theta-Al2O3, Si–Si defect pair (Si_{Al}–Si_{Al}), charge +1, spin 1/2, on the Al site with 4 O at a mean 1.77 Å and the Al site with 4 O at a mean 1.77 Å, about Cs symmetry, nucleus: Al with 6 O at 1.86 to 2.06 Å, 3.43 Å from the atom with the most spin, mean of 2 alike by HSE (remark: this charge is never the stable one) → quadrupole coupling eQVzz/h of ²⁷Al 3.73 MHz, field-gradient asymmetry η 0.23, net spin on the atom (in its Voronoi cell) 0.007 electrons, net s spin on the atom (in its PAW sphere) 0.002 electrons, net p spin on the atom (in its PAW sphere) 0.002 electrons, net d spin on the atom (in its PAW sphere) 0.001 electrons
interstitial F at the coincidence interface of tetragonal MoSi2(110) with N-terminated wurtzite AlN(000-1), areal solute density 1/0.71 nm⁻², commensurate 4:9 surface cells, θ = 0.1°, ε(AlN) = -2.8%, -3.1% by r²SCAN (remark: this method missed its lab check; an idealized interface, with no sites tried inside the AlN; a lower, rearranged form isn't counted; a lower, rearranged form on a fracture surface isn't counted; the conductor would break within itself first; the fracture surfaces are metastable; includes a transfer of charge that parted faces wouldn't have) → Rice-Wang change in the work of separation per solute atom (negative if embrittling) (solute on the AlN fracture surface) 0.55 eV, change in the work of separation per area (solute on the AlN fracture surface) 0.12 J/m²
beta-SiC, Ag dopant on a Si site, spin state with total moment 2 μB for defect charge -1 and 1 μB for defect charge -2 by HISS (remark: the spin is unsure; such barriers missed their lab check, and real ones can be far lower) → Marcus capture barrier (electron capture at charge -1) 0.01 eV
intergranular diffusion of S along the Σ5 (001) twist grain boundary of fcc Cu by GGA-PBEsol (remark: the same calculation in r2SCAN missed its lab check; may depend on the cell's width) → activation energy including any defect formation (along [310]) 0.70 eV, activation energy including any defect formation (along [-130]) 0.70 eV, activation energy in the easiest direction minus the bulk's -0.92 eV, activation energy in the easiest direction minus the bulk's, plus the segregation energy -1.55 eV
pre-reactive complex for the protonolysis reaction MoCl4 + PH3 → Mo(PH2)Cl3 + HCl in the gas phase, S = 1 by PW6B95-D3(BJ)//ωB97X-D3(BJ) (remark: not checked against measurements) → enthalpy at 298 K relative to the separated reactants -63.1 kJ/mol
amorphous In-Zn-O with In:Zn = 1:5, O atom (neighbours Zn at 1.97 Å (which has 4 O), Zn at 2.02 Å (4 O), Zn at 2.02 Å (4 O), In at 2.14 Å (5 O)), pristine, quenched model 4, 1 eV broadening, energies calibrated against the measured ZnO peak by r2SCAN with half a core hole (remark: not checked against measurements; a learned potential made the glass) → peak cross-section of the O K-edge absorption (1st of 3 peaks) 1.03 Mb, peak cross-section of the O K-edge absorption (2nd of 3 peaks) 0.85 Mb, peak cross-section of the O K-edge absorption (3rd of 3 peaks) 0.74 Mb
ordered Hf0.5Zr0.5O2 in Pc, La–H defect pair (La_{Zr}–H_{i}), polar orthorhombic phase, Hf and Zr in alternate (001) planes, charge +1, spin 1/2, about C1 symmetry, nucleus: H with 1 O at 0.97 Å, 1 Hf at 2.40 Å, 1 Zr at 2.48 Å and 1 La at 2.92 Å, part of the defect, 5.01 Å from the atom with the most spin by HSE (remark: a lower, rearranged state exists) → isotropic ¹H hyperfine coupling a 0.01 MHz, axial ¹H hyperfine coupling b (A∥ = a + 2b) 0.52 MHz, net spin on the atom (in its Voronoi cell) 0.000 electrons
W monomer on Ir(110) by RPBE (remark: the same calculation in r2SCAN+rVV10 missed its lab check on metal adatoms) → adsorption energy from the free atom (negative if bound) -7.126 eV
amorphous InGaZnO4, O atom (bonded to 2 Ga and 1 Zn; 3.30 Å from the defect) at an O vacancy with one H 4.2 Å away (charge -1; as H on metal; the missing O was bonded to 2 In, 1 Ga and 1 Zn; the metals nearest to the vacant site are In at 1.6 Å, In at 2.0 Å, Zn at 2.2 Å, Ga at 3.3 Å and Ga at 3.4 Å) by LAK on r2SCAN geometries (remark: such values missed their lab check; a learned potential made the glass; metals trap two of the electrons, and in HSE06 such forms are almost never as stable as charge +1) → quadrupole coupling C_Q of ¹⁷O 5.16 MHz
monoclinic HfO2 in P2_1/c, C–W defect pair (C_{O}–W_{Hf}), global-minimum configuration found for each charge state by HSE (remark: not checked against measurements) → relaxation volume (charge 0) -0.6 Å³, slope of the formation energy with tensile biaxial strain in the (001) plane (charge 0) 23 meV/%, slope of the formation energy with tensile strain under uniaxial stress along [100] (charge 0) 10 meV/%
am-Ga2O3, Ga atom (neighbours O at 1.81, 1.85, 1.91 and 1.92 Å; nearest metal Ga at 2.91 Å; 3.85 Å from the defect) at an O vacancy (charge +2; the missing O was bonded to 3 Ga; nearest metals Ga at 1.9 Å, Ga at 2.4 Å, Ga at 2.7 Å, Ga at 3.0 Å and Ga at 3.2 Å) by HSE06 ΔSCF on r2SCAN geometries (remark: not checked against measurements; a learned potential made the glass; without the cell's charged background, about 0.2 eV higher per unit of positive charge) → core-level Ga 2p binding-energy shift (relative to its element's mean in the defect-free film) 0.17 eV
gaseous Y(SMe)3, name: tris(methanethiolato)yttrium by binary-encounter-Bethe (BEB) theory on G0W0 levels//ωB97X-D3(BJ) (remark: not checked against measurements) → peak total electron-impact ionization cross section 27.2 Å², electron energy at the peak of the ionization cross section 62 eV
hydrolytic Si–C scission aided by NH3(aq) in the Si(OSiH3)2(OH)-CH3 cluster representing a low-k SiCOH dielectric, associative pathway, 3 additional explicit waters, etchant concentration 1 mol/L by LC-ωPBE-D3(BJ)/SMD//B3LYP-D4 (remark: this method missed its lab check) → Gibbs energy barrier at 25 °C (largest rise from the reactants or any minimum reached first) 168.9 kJ/mol, log10 of the Eyring rate per bond in s⁻¹ (25 °C, 1 mol/L of etchant) -16.8
reaction Ni(CH3N(CH2)CH2CH(CH3)O)(dmap)* → Ni(dmap)* + CH3N(CH2)CH2CH(CH3)O* on Ni(111), dmap: 1-dimethylamino-2-propoxide by r2SCAN+rVV10//rev-vdW-DF2 (remark: this method puts whole depositions too far uphill; its magnetic state may differ from rev-vdW-DF2's) → reaction energy (each species adsorbed separately) -0.04 eV
wurtzite ZnO, Li–Li defect pair (Li_{Zn}–Li_{Zn}), global-minimum configuration found for each charge state by HSEsol (remark: not checked against measurements) → relaxation volume (charge 0) 2.3 Å³, slope of the formation energy with tensile biaxial strain in the (001) plane (charge 0) -15 meV/%, slope of the formation energy with tensile strain under uniaxial stress along [100] (charge 0, minimum over orientations) -33 meV/%, slope of the formation energy with tensile strain under uniaxial stress along [100] (charge 0, maximum over orientations) 40 meV/%
clean Mo(110) surface, band of the antisymmetric C-H stretch of CH3 bonded to Mo and Si (2 modes per cell) at the reacting site after the step SiHMe3 → SiMe3* + H*, cell covering 1.1 square nanometres by rev-vdW-DF2 (remark: such values missed their lab check in r2SCAN+rVV10; the product may have lower forms) → harmonic wavenumber (intensity-weighted mean) 3013 cm-1
wurtzite AlN, Si–Ti defect pair (Si_{Al}–Ti_{Al}), charge 0, spin 1, about C1 symmetry, nucleus: N with 3 Al at 1.84 to 1.85 Å and 1 Ti at 2.18 Å, 2.18 Å from the atom with the most spin by DD-PBE0 on HSE06 geometries → isotropic ¹⁴N hyperfine coupling a -2.43 MHz, axial ¹⁴N hyperfine coupling b (A∥ = a + 2b) 0.25 MHz, quadrupole coupling eQVzz/h of ¹⁴N -0.28 MHz, net spin on the atom (in its Voronoi cell) 0.039 electrons
BSG oxide with a 4:15 B-to-Si atomic ratio (simulation cell Si30B8O72), one H2O molecule, at one cell's bottleneck, in a ring of 8 Si, 2 B and 10 O atoms, centred 2.21 Å from the nearest atom of the undisturbed glass, closest contact H to O 1.86 Å by r2SCAN on r2SCAN+rVV10 geometries (remark: not checked against measurements; the glass is a bond-switching model; a lower path may be missing) → barrier to permeation (highest point of the easiest path through the glass, relative to the free gas) 0.62 eV, barrier to diffusion (highest point of the easiest path through the glass, relative to the lowest site) 1.03 eV
supported Sn6 cluster on low-cristobalite SiO2(101) covered with OSiMe3 at 2.4 groups/nm² and OH at 2.4 groups/nm², most stable cluster geometry obtained, surface reaction not included by GGA-PBEsol (remark: the same calculation in r2SCAN+rVV10 missed its lab check; may include a change of the surface itself; the program warned about an electronic state) → binding energy per atom against free atoms (positive if bound) 2.92 eV
reaction AlCpCl* → Al(Cp)* + Cl* on Al-terminated Ni2Al3(10-11) by r2SCAN+rVV10//rev-vdW-DF2 (remark: the same calculation in rev-vdW-DF2 missed its lab check; the saddle has no imaginary mode on a rigid slab; the saddle is mainly another motion than the bond's breaking) → activation barrier from the adsorbed reactant 0.21 eV
antipolar orthorhombic (Pbca) Hf0.5Zr0.5O2 with Ba on 3.12% of the cation sites and compensating vacancies on 1.56% of the O sites, clamped to the polar phase's (001) plane at -2% biaxial strain, in its own lowest orientation, one quasi-random Zr16Hf15BaO63 cell by DFT-LDA (remark: not checked against measurements) → shortest edge of the pseudocubic cell 4.899 Å, middle edge of the pseudocubic cell 5.113 Å, longest edge of the pseudocubic cell 5.223 Å
(0001)-oriented beta-Si3N4 with surface concentrations of 6.0 NH2/nm2 and 6.0 NH/nm2, reaction N-SiHCl2* + NH2 → N-SiCl2* + NH3 (hydrogen abstraction by a radical; following N-H* + SiHCl3 → N-SiHCl2* + HCl; the grafted Si is bonded to one NH of the surface), calculated in a cell of 1.50 square nanometers by r2SCAN+rVV10 → highest occupied level of the slab (after the step, with any gaseous product gone, relative to vacuum) -4.91 eV, lowest unoccupied level of the slab (after the step, with any gaseous product gone, relative to vacuum) -3.06 eV, change in the cell's outward dipole (after the step, with any gaseous product gone, from the surface before the step) -0.06 e Å
O vacancy near the interface of SiO2 deposited on the polar faces of Al0.25Ga0.75N, 3.0 Å into the amorphous SiO2 from interface 1, the metal face, (0001), of Al0.25Ga0.75N against SiO2, total charge 0, reaction: Si-Si + a free H atom → Si• + H-Si, or a bridge of H by r²SCAN (remark: one path at one site in one model; not checked against measurements) → energy of the initial state relative to the neutral site alone and a free H atom -0.06 eV, energy of the transition state relative to the neutral site alone and a free H atom 0.09 eV, energy of the final state relative to the neutral site alone and a free H atom -0.75 eV
amorphous ZrSiO4, reaction Zr-O + NH3 → Zr-NH2 + H-O of one molecule with one Zr-O bond, at one 1.93 Å bond picked for a low transition state and for a low product, with the attacked Zr bonded to 7 O, and the leaving O to 2 Zr at an angle of 116° to the bond by r2SCAN on r2SCAN+rVV10 geometries (remark: barely checked against measurements; a learned potential made the glass; other bonds change too; probably about 0.2 eV too low, to judge by coupled cluster on molecules; the search is unsure in glasses with a metal; the attacked bond doesn't fully break) → transition-state energy (relative to the free gas and the empty glass) 0.32 eV, activation barrier (from the molecule's lowest state beside the bond) 0.85 eV